Simulation summary

formula	space group	case	method	E_vac − E_CBM [eV]
Pb2O3 (dilead trioxide)	Pnma, no. 62	(001) facet, d_slab = 5.9 Å	HSE	3.46
AlGa2InP4 (11-20)	P3m1, no. 156	d_slab = 9.8 Å	BLYP+D3(BJ)	3.37
YTeBr	Pmmn	sheet, 2 layers	r²SCAN+rVV10	4.02
AgAlSe2 (silver aluminum diselenide)	P3m1, no. 156	(11-20) facet, d_slab = 3.7 Å	optB88-vdW	3.42
TaSe2H	R3m	sheet, 2 layers	mBEEF	3.91
MgCa5S6 (010)	C2/m, no. 12	d_slab = 17.7 Å	GGA-PBEsol	2.23
SrZnO2 (strontium zincate)	R-3m, no. 166	(11-20) facet, d_slab = 3.8 Å	vdW-DF-cx	1.64
TlMgCsTe2 (010)	C2/m, no. 12	d_slab = 9.4 Å	GGA-PBEsol	2.43
AlSc3N4 (010)	Pmmn, no. 59	d_slab = 11.1 Å	HSE	2.77
InGeS3	P-31m	sheet, 4 layers	r²SCAN+D3(BJ)	4.76
KO3I (010)	P21/m, no. 11	d_slab = 9.6 Å	HSE	2.65
CuYSTe (010)	P21/c, no. 14	d_slab = 7.4 Å	GGA-PBEsol	4.32
CdCs2GeTe4 (100)	I-42m, no. 121	d_slab = 4.5 Å	GGA-PBEsol	3.65
BaPbHgO2Br2	Cm	(010) surface, 8.2 Å film	GGA-PBEsol	2.58
BeZnSe2	Pmn21	(100) surface, 9.5 Å film	HSEsol	3.22
CsSbF4 (cesium tetrafluoroantimonate)	C2, no. 5	(100) facet, d_slab = 7.5 Å	mBEEF	2.35